Computed values

Calculations on TaBSe [R-3m] with r2SCAN+D4 yield a calculated energy gap of 0.00 eV. Calculations on Pb2SiSe4 [P21/c] with HSE06 yield a calculated energy gap of 2.19 eV. With HSE06, we obtain for AgMgInSe3 [P-4] a calculated energy gap of 1.61 eV. Calculations on alpha-quartz GeO2 [P3121] with DD-r2SCANH with spin-orbit coupling yield a calculated energy gap of 7.50 eV. Experimentally, it has a band gap of 6.6 eV (hexagonal, quartz type).